Calculations on BiSc₂O₂ (bismuth scandium oxide) in I4/mmm, no. 139 with linear response in PBEsol, with spin-orbit coupling yield an e-ph coupling parameter in the presence of spin-orbit interaction of 0.47.